Simulation summary

Rb2PdF2I2 [Pmm2] by PBEsol → maximum zone-centre phonon frequency ω$_{max}$ of the modelled cell 386.8 cm^-1
intermetallic CuRhAl$_{2}$ [P4/mmm, no. 123] by PET-OMat-S (machine-learned potential) → maximum zone-centre phonon frequency ω$_{max}$ of the modelled cell 330.6 cm^-1
Mg2Zn2S3Se [Cmm2] by PBEsol → maximum zone-centre phonon frequency ω$_{max}$ of the modelled cell 344.8 cm^-1
Na$_{4}$H$_{2}$O$_{2}$BrCl [Pm, no. 6] by r2SCAN → maximum zone-centre phonon frequency ω$_{max}$ of the modelled cell 3772 cm^-1, energy of mixing ΔE$_{mix}$ (reference states: Na$_{2}$HOCl and Na$_{2}$HOBr, both in space group P21/m) 3.329 meV/atom
WO2 [R3m] by rVV10 → maximum zone-centre phonon frequency ω$_{max}$ of the modelled cell 694.1 cm^-1
Al4GaP3Se3 [Pmm2] by HSE06 → maximum zone-centre phonon frequency ω$_{max}$ of the modelled cell 461.9 cm^-1, energy of mixing ΔE$_{mix}$ (reference states: Ga$_{5}$P$_{3}$Se$_{3}$ and Al$_{5}$P$_{3}$Se$_{3}$, both in space group Pmm2) -9.087 meV/atom
La$_{3}$CuGeSe$_{7}$ [P6$_{3}$, no. 173] by r2SCAN → maximum zone-centre phonon frequency ω$_{max}$ of the modelled cell 297.7 cm^-1
CsLiSnBr$_{4}$Cl$_{2}$ [C2, no. 5] by rev-vdW-DF2 → maximum zone-centre phonon frequency ω$_{max}$ of the modelled cell 301.4 cm^-1, energy of mixing ΔE$_{mix}$ (reference states: CsLiSnCl$_{6}$ and CsLiSnBr$_{6}$, both in space group P312) -2.082 meV/atom
ordered ZnS$_{0.25}$Te$_{0.75}$ [Pmm2, no. 25] by PBEsol → maximum zone-centre phonon frequency ω$_{max}$ of the modelled cell 287.1 cm^-1
ruthenium tungsten oxide RuWO$_{4}$ [I4$_{1}$md, no. 109] by HSE06 → maximum zone-centre phonon frequency ω$_{max}$ of the modelled cell 913.5 cm^-1
magnesium carbodiimide [R$\bar{3}$m, no. 166] by rVV10 → maximum zone-centre phonon frequency ω$_{max}$ of the modelled cell 2070 cm^-1
FeHCl$_{6}$ [C2/m, no. 12], at 2 GPa by rVV10 → maximum zone-centre phonon frequency ω$_{max}$ of the modelled cell 957.3 cm^-1
ordered Cd$_{0.6}$Zn$_{0.4}$Se$_{0.2}$S$_{0.6}$Te$_{0.2}$ [Cm, no. 8] by HSE06 → maximum zone-centre phonon frequency ω$_{max}$ of the modelled cell 310.7 cm^-1, energy of mixing ΔE$_{mix}$ (reference states: Cd$_{3}$Zn$_{2}$Se$_{4}$Te and Cd$_{3}$Zn$_{2}$S$_{4}$Te, both in space group Imm2) 0.549 meV/atom
magnesium aluminum fluoride MgAl$_{2}$F$_{8}$ [C2/m, no. 12] by rVV10 → maximum zone-centre phonon frequency ω$_{max}$ of the modelled cell 816.2 cm^-1
ordered BaGaAlSe$_{3.5}$S$_{0.5}$ [Cm, no. 8] by r2SCAN → maximum zone-centre phonon frequency ω$_{max}$ of the modelled cell 434.8 cm^-1, energy of mixing ΔE$_{mix}$ (reference states: BaGaAlS$_{4}$ and BaGaAlSe$_{4}$, both in space group P4/nbm) 2.309 meV/atom
Ca6HfSe2S6 [Fm-3m] by PBEsol → maximum zone-centre phonon frequency ω$_{max}$ of the modelled cell 299.8 cm^-1, energy of mixing ΔE$_{mix}$ (reference states: Ca$_{6}$HfS$_{8}$ and Ca$_{6}$HfSe$_{8}$, both in space group Fm$\bar{3}$m) 13.39 meV/atom, VRH Poisson's ratio 0.228, v$_{L}$ (polycrystal) 5.281 km s⁻¹, shear sound speed (polycrystalline) 3.135 km s⁻¹, Θ$_{D}$ (elastic) 357.3 K